Simulation summary

Within HLE17, a neutral Pt-on-Ga antisite (site 1 of 3) in Ca2Pt3InGa4 [P-4m2] (30-atom cell) is found to have a density of states within about 0.4 eV of the Fermi level of 0.433 states/eV per atom.
Silicon at the cobalt position (next to 3 B) in Co<sub>23</sub>B<sub>6</sub> [Fm-3m, #225] (1 out of 23) was studied in r2SCAN+rVV10, where its density of states within about 0.4 eV of the Fermi level equals 0.856 states/eV per atom, its spin polarisation near the Fermi level equals -60.78 %, its net spin moment of the cell equals 32.72 μB and its largest spin moment on one atom equals 2.285 μB.
In substituting for Mg in SrMg2PtGe [I4mm] (1 in 10) was studied in PBEsol, where its density of states within about 0.4 eV of the Fermi level equals 0.442 states/eV per atom.
NbReS<sub>2</sub>Te<sub>2</sub> [Imm2, #44] was studied in HSE06, where its density of states within about 0.4 eV of the Fermi level equals 0.388 states/eV per atom.
Ag<sub>2</sub>Al<sub>3</sub> [R-3m, #166] was studied in OFR2, where its density of states within about 0.4 eV of the Fermi level equals 0.308 states/eV per atom.
A neutral Ca interstitial in CaC6 [P63/mmc] (42-atom cell) was studied in PBEsol (remark: doubtful: the cell, or its vacuum, may be too small for this result), where its density of states within about 0.4 eV of the Fermi level equals 0.185 states/eV per atom.
Sr2Mg2SiGe [P4mm] was studied in HISS, where its density of states within about 0.4 eV of the Fermi level equals 0.041 states/eV per atom.
Within r2SCAN, a neutral Ca vacancy in CaLaRh2 [P4/mmm] (32-atom cell) is found to have a density of states within about 0.4 eV of the Fermi level of 0.456 states/eV per atom.
A neutral hafnium-on-copper antisite defect (site 2 of 2) in Hf<sub>2</sub>Cu<sub>3</sub>Ga [Fmmm, #69] (36-atom host supercell) was studied in PBEsol, where its density of states within about 0.4 eV of the Fermi level equals 0.648 states/eV per atom.
Bismuth at the tin position (next to 3 Ag and 6 Lu) in LuAgSn [P31m, #157] (1 out of 9) was studied in r2SCAN+SOC, where its density of states within about 0.4 eV of the Fermi level equals 0.230 states/eV per atom.
Manganese at the copper position in Ir<sub>4</sub>Cu<sub>3</sub>O<sub>12</sub> [Im-3, #204] (1 out of 6) was studied in HSE12 (remark: doubtful: the cell isn't fully relaxed), where its density of states within about 0.4 eV of the Fermi level equals 0.141 states/eV per atom, its spin polarisation near the Fermi level equals -99.52 %, its net spin moment of the cell equals 18 μB and its largest spin moment on one atom equals 3.502 μB.
Within HSE06, PtNi2 [C2/m] is found to have a density of states within about 0.4 eV of the Fermi level of 0.380 states/eV per atom, a spin polarisation near the Fermi level of -44.55 % and a largest spin moment on one atom of 1.214 μB.
Within SCAN, Ag3Au3O4 [R-3m] is found to have a density of states within about 0.4 eV of the Fermi level of 0.476 states/eV per atom.
A neutral Co-on-Al antisite (8-fold site) in Co2PtNi2Al3 [Cmmm] (32-atom cell) was studied in HSE06, where its density of states within about 0.4 eV of the Fermi level equals 0.316 states/eV per atom, its spin polarisation near the Fermi level equals -16.34 %, its net spin moment of the cell equals 16.36 μB and its largest spin moment on one atom equals 2.225 μB.
Thallium at the aluminum position (12-fold site) in Au<sub>7</sub>Al<sub>5</sub> [C2/m, #12] (1 out of 15) was studied in r2SCAN+D3(BJ)-ATM, where its density of states within about 0.4 eV of the Fermi level equals 0.261 states/eV per atom.
Within optB86b-vdW, fluorite-type CoSi2 [Fm-3m] is found to have a density of states within about 0.4 eV of the Fermi level of 0.352 states/eV per atom.